## TiCu2Ga [P4/mmm, #123]
HSE06 results
remark: doubtful: it relaxed to a cell whose proportions differ from the given one's by over 8%
Debye temperature from elastic constants: 345.8 K

## CaCdLaAg [P4mm, #99]
PBEsol results
Debye temperature from elastic constants: 197.6 K

## SrCaLi2Sn2 [P-3m1, #164]
PBEsol results
Debye temperature from elastic constants: 268.0 K

## LiK2AgO2 [I4/mmm]
PBEsol results
Debye temperature from elastic constants: 314.5 K

## InBPAs [P3m1, #156]
LDA results
Debye temperature from elastic constants: 383.2 K

## Nb6CN2 [P-31m, #162]
MACE-MPA-0 (machine-learned potential) results
Debye temperature from elastic constants: 428.7 K

## CaAs3 [C2/m, #12]
PBEsol results
Debye temperature from elastic constants: 273.6 K

## ZrSi2C3 [Imm2, #44]
PBEsol results
Debye temperature from elastic constants: 542.7 K